Calculated properties

Task: estimate the DFT-PBEsol result for BaNi2Si2 (C2/m).
Answer: near-Fermi-level density of states (DOS, window half-width ≈ 0.2 eV) 0.376 states/eV per atom, arithmetic mean of the Voigt and Reuss shear moduli 42.33 GPa, VRH Young's modulus 105.4 GPa, orientationally averaged unscreened plasma frequency 3.485 eV, mean ρ_0 × λ over crystal directions 20.35 10⁻¹⁶ Ω m² and polycrystalline Poisson's ratio ν (Hill average) 0.245

Task: estimate the BLYP result for CaMg2N2 (P-3m1) (ε_[0001] = -1.5%, uniaxial).
Answer: volume per atom 13.5 Å³/atom

Task: estimate the DFT-PBEsol result for Si3GeO8 (P1).
Answer: relative permittivity ε_r (electronic contribution, averaged over directions) 2.361 and isotropically averaged refractive index n(λ → ∞) 1.536

Task: estimate the AM05 result for Hf2IrCu (Fm-3m) (at the lattice parameters of Hf2FeCu).
Answer: near-Fermi-level density of states (DOS, window half-width ≈ 0.2 eV) 0.643 states/eV per atom and mean Fermi speed 4.552 10⁵ m/s